{"compound": "AgIn5Se8", "space_group": "C2", "method": "r2SCAN+rVV10", "electron mass 19° off the [101] direction [mₑ]": 0.13, "electron mass 20° off the [10−1] direction [mₑ]": 0.14, "effective electron mass in the b direction [mₑ]": 0.17}
{"compound": "monoclinic Y4PtPS2", "space_group": "No. 10", "method": "DFT (r2SCAN)", "reflectance at 450 nm [%]": 30, "reflectance at 550 nm [%]": 26, "reflectance at 633 nm [%]": 19, "reflectance at 650 nm [%]": 20}